First-principles data

Q: What does DFT (r2SCAN) give for diffusion of the Si vacancy along the coincidence interface of Si-terminated CoSi2(111) with bcc Ta(110) (coincidence lattice with 5:8 surface cells, θ = 24.7°, ε(Ta) = 0.5%, -1.5%) (remark: this method missed its lab check; an idealized interface)?
A: The migration barrier in the easiest direction minus the bulk's, plus the segregation energy is -1.10 eV.